First-principles data

The (001) surface plane of Ti<sub>4</sub>GaN<sub>2</sub> (titanium gallium nitride) (#63) was studied in r²SCAN, where its surface energy equals 2.21 J/m². Within r²SCAN, the (101) surface of WMoPt4 (Pmmm) is found to have a surface energy of 2.21 J/m². The (0001) surface plane of KAu<sub>2</sub> intermetallic (#191) was studied in r²SCAN+rVV10, where its surface energy equals 0.55 J/m². The (101) surface plane of Ir<sub>4</sub>Zn intermetallic (#87) was studied in r²SCAN, where its surface energy equals 2.62 J/m². The (001) surface of Sn2Nb2O7 (C2/m) was studied in r²SCAN, where its surface energy equals 0.21 J/m². The (100) surface plane of Tb<sub>2</sub>S<sub>3</sub> (diterbium trisulfide) (#62) was studied in r²SCAN, where its surface energy equals 0.49 J/m². Within r²SCAN, Ba5 O4 Te1 (131) (#63) is found to have a surface energy of 0.40 J/m². The (100) surface plane of Sm<sub>3</sub>ReO<sub>8</sub> (samarium rhenium oxide) (#14) was studied in r²SCAN, where its surface energy equals 0.78 J/m². Within r²SCAN, Ge1 Mg23 N16 (010) (#1) is found to have a surface energy of 1.27 J/m². Hf5 N1 Si3 (10-11) (#193) was studied in r²SCAN, where its surface energy equals 2.17 J/m². Within r²SCAN, Al1 Be1 Ga1 Ge1 N4 (230) (#7) is found to have a surface energy of 2.10 J/m². Within r²SCAN, the (30-1) surface plane of ZnHf<sub>6</sub>N<sub>3</sub> (zinc hafnium nitride) (#11) is found to have a surface energy of 1.73 J/m². Within r²SCAN+rVV10, the (0001) surface plane of RbPt<sub>3</sub>In<sub>5</sub>Ga intermetallic (#166) is found to have a surface energy of 0.16 J/m². The (20-1) surface plane of La<sub>3</sub>IrC<sub>4</sub> (lanthanum iridium carbide) (#12) was studied in r²SCAN+rVV10, where its surface energy equals 1.29 J/m². Within r²SCAN, the (010) surface plane of CdZn<sub>2</sub>F<sub>6</sub> (cadmium zinc fluoride) (#62) is found to have a surface energy of 0.66 J/m². Within r²SCAN, the (411) surface plane of Sm<sub>2</sub>Ge<sub>2</sub>O<sub>7</sub> (samarium digermanate) (#227) is found to have a surface energy of 1.76 J/m². Within r²SCAN+U, Ba5 Mn5 O48 S12 Tl2 (1-10) (#1) (remark: may be polar) is found to have a surface energy of 0.42 J/m². Within r²SCAN, the (111) surface plane of TiRu<sub>3</sub> intermetallic (#221) is found to have a surface energy of 2.25 J/m². The (010) surface of NaMgSF (Pnma) was studied in r²SCAN, where its surface energy equals 0.40 J/m². Ca1 Ga1 Ge1 O6 Y1 (12-1) (#6) was studied in r²SCAN, where its surface energy equals 1.43 J/m². The (011) surface of LaNbO4 (P21/c) was studied in r²SCAN, where its surface energy equals 0.93 J/m². Within r²SCAN, the (11-2) surface of Ac2MgGeO6 (C2/m) is found to have a surface energy of 1.45 J/m². Within r²SCAN, Ba2 In2 Ni1 Pd2 Pt1 Tl2 (11-2) (#6) (treated as non-magnetic) is found to have a surface energy of 0.68 J/m². The (01-15) surface plane of Eu<sub>3</sub>Sc<sub>4</sub>O<sub>9</sub> (europium scandium oxide) (#146) was studied in r²SCAN (remark: may be polar), where its surface energy equals 1.12 J/m². Within r²SCAN, Ag2 B2 Ca1 Na1 Pt6 (0001) (#191) is found to have a surface energy of 1.15 J/m². Within r²SCAN, the (103) surface plane of TaZn<sub>2</sub>Ga intermetallic (#139) is found to have a surface energy of 1.38 J/m². The (130) surface plane of NaBi<sub>3</sub>O<sub>8</sub> (sodium bismuth oxide) (#65) was studied in r²SCAN+rVV10, where its surface energy equals 0.90 J/m². Within r²SCAN, the (130) surface plane of Al<sub>2</sub>Se<sub>3</sub> (dialuminum triselenide) (#9) is found to have a surface energy of 0.49 J/m². Within r²SCAN, the (100) surface plane of WGe (tungsten germanide) (#198) is found to have a surface energy of 1.80 J/m². The (010) surface plane of Cu<sub>6</sub>PtO<sub>8</sub> (copper platinum oxide) (#2) was studied in r²SCAN, where its surface energy equals 1.04 J/m². Cl2 Se1 Tl4 (101) (#122) (different surface termination) was studied in r²SCAN+rVV10, where its surface energy equals 0.29 J/m². half-Heusler LiMgSb (111) was studied in r²SCAN (remark: may be polar), where its surface energy equals 0.56 J/m².